r²SCAN+rVV10 with HSE06 band edges predicts that Fm-3m PbS(100) on P4/nmm LaCuOSe(100) has an Ev(PbS) - Ev(LaCuOSe) of 0.416 eV and an Ec(PbS) - Ec(LaCuOSe) of -1.76 eV.
r²SCAN+rVV10 with HSE06 band edges gives Fd-3m Si(100) covered by Pa-3 PtP₂(100) an Ev(PtP₂) - Ev(Si) of -0.330 eV and an Ec(PtP₂) - Ec(Si) of 0.311 eV.
r²SCAN+rVV10 with HSE06 band edges gives F-43m ScAuSn(110) covered by F-43m SiGe(110) an Ev(SiGe) - Ev(ScAuSn) of -0.478 eV and an Ec(SiGe) - Ec(ScAuSn) of 0.374 eV.
r²SCAN+rVV10 with HSE06 band edges predicts that Pm-3m BaSnO₃(110) covered by I4₁/amd ThCl₄(101) has an Ev(ThCl₄) - Ev(BaSnO₃) of -0.239 eV and an Ec(ThCl₄) - Ec(BaSnO₃) of 2.26 eV.